Formula, Space group, Case, Method, Remark, Result
GaP, -, "Ca migration by the interstitial mechanism, zinc-blende, charge +2", RPA+ on r2SCAN's orbitals, -, E_m (3D) 1.63 eV
aluminum arsenide AlAs, F-43m, "Brᵢ migration, zinc-blende, -1 charge state", r2SCAN meta-GGA, -, E_m (3D) 0.73 eV
gallium arsenide GaAs, -, "Moᵢ migration, zinc-blende, neutral", r2SCAN meta-GGA, "If the spin changes on the way, to 4 unpaired electrons, the barrier in r2SCAN could be as low as 1.26 eV; If the spin changes on the way, to 4 unpaired electrons, the barrier in HSE06 could be as low as 1.27 eV; If the spin changes on the way, to 2 unpaired electrons, the barrier in r2SCAN in the smaller cell could be as low as 1.69 eV", E_m (3D) 2.06 eV
indium aluminum antimonide In₂AlSb₃, I-4m2, "Sbᵢ migration, path: the easiest", r2SCAN+rVV10 on a learned potential's paths, -, migration barrier 0.32 eV
aluminum oxide Al₂O₃, -, "Niᵢ migration, corundum, +2 charge state, unpaired electrons: 2", HSE06 hybrid DFT, "By the program's test, r2SCAN's top is a crossing of two electronic states, and not a smooth saddle; this method missed its lab check", E_m (3D) 3.32 eV
BN, -, "Pdᵢ migration, zinc-blende, neutral", RPA+ on r2SCAN's orbitals, this method missed its lab check, E_m (3D) 2.23 eV
hafnium oxide HfO₂, -, "Sᵢ migration, monoclinic, +2 charge state", CCSD(T) embedded in RPA+, this method missed its lab check, barrier height for (1 0 0) in-plane migration 2.61 eV
GeO2, -, "S migration by the interstitial mechanism, α-quartz, charge +2", HSE06 hybrid DFT, this method missed its lab check, E_m (3D) 1.28 eV
tin oxide SnO₂, P4₂/mnm, "Gaᵢ migration, rutile, +3 charge state", HSE06 hybrid DFT, -, E_mig along [0 0 1] 0.11 eV
SiC, -, "Alᵢ migration, 4H, +1 charge state", RPA+ on HSE06's orbitals, this method missed its lab check, barrier height for (0 0 1) in-plane migration 1.28 eV
zinc sulfide ZnS, F-43m, "O–vacancy pair moving on the S sublattice, zinc-blende, +2 charge state", HSE06 hybrid DFT, -, E_m (3D) 1.90 eV; energy of the highest saddle point for an impurity jump 1.90 eV
zirconium oxide ZrO₂, -, "Naᵢ migration, monoclinic, +1 charge state", HSE06 hybrid DFT, this method missed its lab check, barrier height for (-1 0 2) in-plane migration 2.40 eV
gallium oxide Ga₂O₃, C2/m, "Sbᵢ migration, β-phase, +3 charge state", r2SCAN meta-GGA, -, E_mig along [0 1 0] 0.97 eV; E_m in the (1 0 0) plane (upper bound) 1.78 eV; 3D migration energy E_m (upper bound) 1.98 eV
magnesium oxide MgO, -, "Sᵢ migration, rock-salt, neutral", r2SCAN meta-GGA, this method missed its lab check, E_m (3D) 1.05 eV
cadmium telluride CdTe, -, "Nᵢ migration, zinc-blende, +1 charge state, unpaired electrons: 2", r2SCAN meta-GGA, this method missed its lab check, E_m (3D) 0.92 eV
tin oxide SnO, -, "Naᵢ migration, tetragonal, +1 charge state", CCSD(T) embedded in RPA+, this method missed its lab check, barrier height for (0 0 1) in-plane migration 0.54 eV
gallium antimonide GaSb, F-43m, "Crᵢ migration, zinc-blende, +1 charge state, unpaired electrons: 5", r2SCAN meta-GGA, -, E_m (3D) 0.38 eV
tantalum carbide TaC, Fm-3m, "vanadium–vacancy pair moving on the Ta sublattice, rock-salt", r2SCAN meta-GGA, "The lowest form has the vacancy as far from the guest as the definition allows, so they may repel, and be kept together only by the definition", E_m (3D) 4.89 eV; energy of the highest saddle point for an impurity jump 3.78 eV
hafnium zirconium oxide HfZrO₄, Pc, "Crᵢ migration, ordered ferroelectric, +3 charge state, unpaired electrons: 3", HSE06 hybrid DFT, -, E_mig along [1 0 0] 3.56 eV
titanium oxide TiO₂, -, "Clᵢ migration, rutile, -1 charge state", RPA+ on HSE06's orbitals, "r2SCAN's barrier changed by +0.42 eV from the smaller supercell to the larger, so it may not be converged in the cell's size; In r2SCAN another form that isn't compact lies up to 0.5 eV below the one that the barrier counts from; r2SCAN's value in the smaller cell, where this and the later corrections are taken, differs from the larger cell's by 0.29 eV; this method missed its lab check", E_m (3D) 1.47 eV
Si₃N₄, -, "Laᵢ migration, β-phase, +3 charge state", RPA+ on r2SCAN's orbitals, this method missed its lab check, migration energy E_m parallel to [0 0 1] 0.37 eV
gallium nitride GaN, P6₃mc, "La–vacancy pair moving on the Ga sublattice, wurtzite, -3 charge state", HSE06 hybrid DFT, -, migration energy for two-dimensional diffusion in the (0 0 1) plane 2.78 eV
calcium fluoride CaF₂, Fm-3m, "Gaᵢ migration, fluorite-type, +1 charge state", r2SCAN meta-GGA, -, E_m (3D) 1.62 eV
Y3Al5O12, Ia-3d, "Co migration by the interstitial mechanism, garnet, charge +3, unpaired electrons: 4", r2SCAN meta-GGA, -, E_m (3D) 0.99 eV